Calculated properties

formula & space group & system & functional & remark & ⁹¹Zr hyperfine interaction tensor eigenvalue closest to zero [MHz] & ⁹¹Zr principal hyperfine coupling constant of intermediate magnitude [MHz] & ⁹¹Zr hyperfine interaction tensor eigenvalue of greatest magnitude [MHz] \\
\hline
monoclinic ZrO$_{2}$ & - & ($\mathrm{Si_{Zr}}$ + $\mathrm{Ti_{Zr}}$) complex, charge +1, spin 1/2, about C1 symmetry, nucleus: Zr with 7 O at 2.02 to 2.46 Å, 2.12 Å from the atom with the most spin & HSE & a lower, rearranged state exists; the isotropic part is numerically unsure by about 3 MHz; the isotropic part lacks core polarization & 11.8 & 12.8 & 14.5 \\
HfZrO4 & Pc & Sc on Hf's site, polar orthorhombic phase, Hf and Zr in alternate (001) planes, charge +1, spin 1, about C1 symmetry, nucleus: Zr with 7 O at 2.10 to 2.24 Å, 2.16 Å from the atom with the most spin & HSE & a lower, rearranged state exists; the isotropic part is numerically unsure by about 3 MHz; the isotropic part lacks core polarization & 5.90 & 6.30 & 6.97 \\